Q: What does r²SCAN+rVV10 give for a freestanding Hf0.5Zr0.5O2 membrane with (110) faces and 8 cation layers, derived from the polar oIII polymorph (Pca2_1) (peroxo species formed by adding 3 O to each surface of a 37 Å² cell, c-axis polarization, Hf and Zr occupying alternate cation planes) (remark: not checked against measurements)?
A: The spacing between cation layers 7 and 8 (counted from the face with the higher vacuum level) is 1.646 Å.